{"formula": "NbScBa2O6", "sg": "Pmm2", "xc": "GGA-PBEsol", "lowest optical phonon at the zone centre (negative if imaginary) [cm⁻¹]": -140.8}
{"formula": "Tl", "sg": "P63/mmc", "case": "+1% biaxial strain in the (0001) plane, other dimensions held", "xc": "r²SCAN", "remark": "doubtful: the k-mesh, or the interpolation on it, may be too coarse", "lowest optical phonon at the zone centre (negative if imaginary) [cm⁻¹]": 30.56}
{"formula": "Co2RhPt", "sg": "R-3m", "xc": "MACE-MPA-0 (machine-learned potential)", "lowest optical phonon at the zone centre (negative if imaginary) [cm⁻¹]": 71.16}
{"formula": "MoWO6", "sg": "Pm", "case": "uniaxially strained by -1.2% along [010]", "xc": "rVV10", "lowest optical phonon at the zone centre (negative if imaginary) [cm⁻¹]": 80.59}
{"formula": "Ge7C", "sg": "Cm", "xc": "MACE-MPA-0 (machine-learned potential)", "lowest optical phonon at the zone centre (negative if imaginary) [cm⁻¹]": 68.87}
{"formula": "HfSn2SiO8", "sg": "R3m", "xc": "PET-MAD-S 1.6 (machine-learned potential)", "lowest optical phonon at the zone centre (negative if imaginary) [cm⁻¹]": -155.3}
{"formula": "SiZr5N6", "sg": "C2/m", "xc": "PET-MAD-S 1.6 (machine-learned potential)", "lowest optical phonon at the zone centre (negative if imaginary) [cm⁻¹]": -241.1}
{"formula": "Sc5Ga2N7", "sg": "C2/m", "xc": "SevenNet-l3i5 (machine-learned potential)", "lowest optical phonon at the zone centre (negative if imaginary) [cm⁻¹]": -87.47}
{"formula": "TiSiC2", "sg": "Cm", "xc": "GGA-PBE", "lowest optical phonon at the zone centre (negative if imaginary) [cm⁻¹]": 64.41}
{"formula": "AgLiCl2", "sg": "R-3m", "case": "uniaxially strained by +1.6% along [1-100], zero transverse strain", "xc": "optB88-vdW", "lowest optical phonon at the zone centre (negative if imaginary) [cm⁻¹]": 79.92}
{"formula": "TiGeO4", "sg": "Pnc2", "case": "with the lattice vectors of SnGeO4", "xc": "GGA-PBE", "lowest optical phonon at the zone centre (negative if imaginary) [cm⁻¹]": 95.57, "mean electronic relative permittivity": 6.422, "long-wavelength refractive index (mean over directions)": 2.534}
{"formula": "Ga2SeS", "case": "ultrathin sheet", "xc": "GGA-PBE", "lowest optical phonon at the zone centre (negative if imaginary) [cm⁻¹]": 60.82}
{"formula": "CrNbW2N4", "sg": "P3m1", "xc": "PET-OMat-S (machine-learned potential)", "lowest optical phonon at the zone centre (negative if imaginary) [cm⁻¹]": 43.14}
{"formula": "ZnCdMg2O4", "sg": "P4/mmm", "case": "under biaxial strain of -1.5% in the (001) plane", "xc": "LDA", "lowest optical phonon at the zone centre (negative if imaginary) [cm⁻¹]": 100.1}
{"formula": "AlGaNP", "sg": "R3m", "case": "under 2.5 GPa", "xc": "GGA-PBE", "lowest optical phonon at the zone centre (negative if imaginary) [cm⁻¹]": 116.5}
{"formula": "GaInS2", "sg": "P63mc", "xc": "LDA", "lowest optical phonon at the zone centre (negative if imaginary) [cm⁻¹]": 26.06}
{"formula": "AlGa6As3Sb4", "sg": "R3m", "xc": "PET-OMat-S (machine-learned potential)", "lowest optical phonon at the zone centre (negative if imaginary) [cm⁻¹]": 27.41}
{"formula": "SiGe", "sg": "Ama2", "xc": "MACE-MPA-0 (machine-learned potential)", "lowest optical phonon at the zone centre (negative if imaginary) [cm⁻¹]": 83.60}
{"formula": "γ-MoC", "xc": "PET-OMAD-S (machine-learned potential)", "lowest optical phonon at the zone centre (negative if imaginary) [cm⁻¹]": 578.5}
{"formula": "Cd2STe", "sg": "P3m1", "xc": "GGA-PBEsol", "lowest optical phonon at the zone centre (negative if imaginary) [cm⁻¹]": 29.88}
{"formula": "zincblende InP", "case": "under biaxial strain of +3% in the (001) plane", "xc": "CHGNet 0.3.0 (machine-learned potential)", "lowest optical phonon at the zone centre (negative if imaginary) [cm⁻¹]": 184.6}
{"formula": "GeSc2Te4", "sg": "R-3m", "xc": "rVV10", "lowest optical phonon at the zone centre (negative if imaginary) [cm⁻¹]": 41.33}
{"formula": "stishovite (SiO2)", "case": "+2.4% [001]/[100] shear strain", "xc": "GGA-PBE", "lowest optical phonon at the zone centre (negative if imaginary) [cm⁻¹]": 222.7, "mean electronic relative permittivity": 3.470, "measured": "unstrained SiO2 (amorphous): electronic permittivity 2.15 (high-frequency dielectric constant)"}
{"formula": "Ta2HfNiO8", "sg": "P2", "xc": "MACE-MPA-0 (machine-learned potential)", "lowest optical phonon at the zone centre (negative if imaginary) [cm⁻¹]": 86.93}
{"formula": "TlNa", "sg": "Fd-3m", "xc": "PET-OMat-S (machine-learned potential)", "lowest optical phonon at the zone centre (negative if imaginary) [cm⁻¹]": 57.56}
{"formula": "Sn3Sr4", "sg": "I-43d", "xc": "GGA-PBE", "lowest optical phonon at the zone centre (negative if imaginary) [cm⁻¹]": 33.00}
{"formula": "zinc-blende ZnS", "sg": "F-43m", "case": "+2% biaxial strain in the (111) plane, other dimensions held", "xc": "PET-OMAD-S+D3(BJ) (machine-learned potential)", "lowest optical phonon at the zone centre (negative if imaginary) [cm⁻¹]": 271.4}
{"formula": "SnZnN2", "sg": "R3m", "case": "with the lattice vectors of ZnGeN2", "xc": "GGA-PBEsol", "lowest optical phonon at the zone centre (negative if imaginary) [cm⁻¹]": 56.89}
{"formula": "Au7Pd", "sg": "Fm-3m", "xc": "LDA", "lowest optical phonon at the zone centre (negative if imaginary) [cm⁻¹]": 55.07}
{"formula": "Mo4W2TaTi", "sg": "P4/mmm", "xc": "PET-OMAD-S (machine-learned potential)", "lowest optical phonon at the zone centre (negative if imaginary) [cm⁻¹]": 115.8}
{"formula": "CdZnTe2", "sg": "P3m1", "case": "-1.6% biaxial strain in the (0001) plane", "xc": "PET-OMat-S (machine-learned potential)", "lowest optical phonon at the zone centre (negative if imaginary) [cm⁻¹]": 34.85}
{"formula": "VW2N3", "sg": "P-6", "xc": "PET-OMat-S (machine-learned potential)", "lowest optical phonon at the zone centre (negative if imaginary) [cm⁻¹]": 126.3}